Simulation summary

IrSr<sub>2</sub>O<sub>4</sub> [#139]
functional: DFT (PBEsol)
density of states within about 0.2 eV of the Fermi level: 0.510 states/eV per atom

Al<sub>3</sub>Cu<sub>2</sub>Ag [#10], strained +2.25% in shear between [100] and [010]
functional: DFT-LDA
density of states within about 0.2 eV of the Fermi level: 0.308 states/eV per atom
energy relative to the unstrained cell: 0.636 meV/atom
shear stress: 0.673 GPa